Calculations on Na_Ca (8-fold site) in Ca2Ir2GaSi (P4mm) (1 out of 8) with rev-vdW-DF2 (remark: doubtful: it includes the strain energy of another functional's geometry) yield a substitutional energy of 1.1 eV.
With DFT (LDA), we obtain for As_Al (site 2 of 2) in Al4Zr2C5 (R-3m) (1 out of 12) (remark: doubtful: it includes the strain energy of another functional's geometry) a substitutional energy of 2.0 eV.
Calculations on Si_Sb in Pt5SnSb (P4/mmm) (1 out of 4) with DFT (r2SCAN) yield a substitutional energy of -1.0 eV.
With r2SCAN+D3(BJ), we obtain for Se_N (next to 1 P) in wurtzite-derived Zn2PN3 (1 out of 18) a substitutional energy of 4.1 eV.